According to r²SCAN, Ag1 Bi1 Sr1 (P63mc) has a lowest zone-center optical phonon frequency (negative if imaginary) of 24.34 cm⁻¹. According to PET-OMat-S (machine-learned potential), Ta2NbV3Mn6 (Cmmm) (+1% biaxial strain in the (010) plane) has a lowest zone-center optical phonon frequency (negative if imaginary) of 107.8 cm⁻¹. According to PET-OMAD-S (machine-learned potential), Rh2 Ta1 Zn1 (I4/mmm) has a lowest zone-center optical phonon frequency (negative if imaginary) of 132.0 cm⁻¹. At the GGA-PBEsol level, Ca3 Pb1 Sn2 Te6 (C2/m) (under biaxial strain of +1% in the (001) plane) shows a lowest zone-center optical phonon frequency (negative if imaginary) of 16.52 cm⁻¹.